## amorphous Ga₂O₃, 72 Ga atoms, quenched sample no. 7, free of defects
HSE06 on r2SCAN geometries results
remark: such values missed their lab check; a learned potential made the glass
mean absolute ⁷¹Ga NQCC (C_Q) over all Ga nuclei: 17.2 MHz
average absolute nuclear quadrupole coupling constant (C_Q) of ⁷¹Ga for the 37 sites with 4-fold oxygen coordination: 17.2 MHz
average absolute nuclear quadrupole coupling constant (C_Q) of ⁷¹Ga for the 29 sites with 5-fold oxygen coordination: 17.3 MHz
average absolute nuclear quadrupole coupling constant (C_Q) of ⁷¹Ga for the 6 sites with 6-fold oxygen coordination: 16.1 MHz

## H₃O⁺-assisted cleavage of the Si–O bond by H₃PO₄ in water for the Si(OSiH₃)₂F-OSiH₃ cluster model of SiO₂, associative mechanism, 3 additional explicit waters, preformed etchant complex at 1 mol/L
ωB97M-V/C-PCM//B3LYP-D4 results
remark: this method missed its lab check
complexation free energy at 25 °C (reactant complex minus separated reactants): 37.7 kJ mol⁻¹
free energy of the Si–O bond-forming transition state TS1 relative to the isolated reactants at 25 °C: 77.0 kJ mol⁻¹
free-energy difference at 25 °C (first intermediate, an adduct, minus separated reactants): 75.1 kJ mol⁻¹
Gibbs energy ΔG of transition state 2 (transfer of hydrogen) relative to the infinitely separated reactants at 25 °C: 69.9 kJ mol⁻¹
G(TS3, Si-O breaking) − ΣG(isolated reactants) at 25 °C: 80.3 kJ mol⁻¹

## initially clean Ge(100)-p(2×2) with buckled dimers after adsorption of 1.6 S atoms per nm², removal of one surface atom as GeS(g), 1.28 nm² supercell
RPBE//r2SCAN+rVV10 results
remark: not checked against measurements; a rebuilt layer, which a real surface needn't reach; an upper bound
removal energy of the most easily removed site found, with surface species providing any ligands: 1.17 eV

## amorphous In₂O₃, O atom (neighbours In at 2.00 Å (which has 4 O), In at 2.13 Å (6 O), In at 2.14 Å (6 O); 2.74 Å from the defect) at an O vacancy (charge +2; the missing O was bonded to 4 In; nearest metals In at 2.3 Å, In at 2.5 Å, In at 2.5 Å, In at 2.7 Å and In at 3.7 Å)
LAK ΔSCF on r2SCAN geometries results
remark: not checked against measurements; a learned potential made the glass; without the cell's charged background, about 0.2 eV higher per unit of positive charge
O 1s core-level shift (CLS) from the mean O binding energy in the pristine film: 0.29 eV

## wurtzite AlN [P63mc], B on Al's site next to a vacancy of Al, charge -1, spin 1, about C1 symmetry, nucleus: Al with 4 N at 1.87 to 1.93 Å, 4.72 Å from the atom with the most spin
PBEsol on HSE06 geometries results
remark: the isotropic part lacks core polarization
²⁷Al isotropic hyperfine coupling constant: -10.1 MHz
axial part b of the aluminum-27 hyperfine interaction (A∥ = A_iso + 2b): 0.42 MHz

## bare Rh(111) substrate, ordered monolayer of the carboxylic acid C12H24O3 (R-COOH → RCOO* + ½ H2, R = 11-hydroxyundecyl)
r2SCAN+rVV10 on rev-vdW-DF2 geometries results
remark: not checked against measurements; a small difference, which magnifies errors
grafting energy per additional molecule between grafting densities of 4.02 and 4.60 nm⁻² (negative = favourable): -1.9 eV
grafting energy per additional molecule between grafting densities of 4.60 and 5.36 nm⁻² (negative = favourable): -1.2 eV

## CH3O adsorbed on Ru(0001) precovered with 2.9 CH2CHCH2 per nm², 1.02 nm² cell
rev-vdW-DF2 results
q_ads (Bader): -0.52 e
adsorption-induced work function change: -0.25 eV
highest unscaled harmonic adsorbate frequency ω_max: 2966 cm-1

## a-HfO₂ (6.7 OH/nm²), Nb atom (bonded to 5 Cl, and to O of the surface) of intact adsorbed NbCl5, adsorbed at an areal density of 0.84/nm²
HSE06 ΔSCF on r2SCAN+rVV10 geometries results
remark: not checked against measurements; one small patch, and a learned potential made the glass; a bond of the surface opens; less sure, as electrons probably drifted into a level that the hole pulls down; less sure for a transition metal in a compound
Nb 3d5/2 binding energy shift relative to Nb bonded to 5 Cl in gas-phase NbCl₅: -2.58 eV